Simulation summary

When orthorhombic CrNi<sub>2</sub> in #71 (in the MoNi<sub>2</sub> lattice) is calculated with r²SCAN, the average nearest-neighbor distance ⟨d<sub>NN</sub>⟩ is 2.538 Å and the average of the 12 shortest interatomic distances from the Cr site is 2.571 Å.

We ran r2SCAN+rVV10 on monoclinic HfSn<sub>2</sub>Se<sub>6</sub> in #12 (in the TiSn<sub>2</sub>Se<sub>6</sub> lattice) and found that its average nearest-neighbor distance ⟨d<sub>NN</sub>⟩ is 2.676 Å and its average of the 6 shortest interatomic distances from the Hf site is 2.675 Å.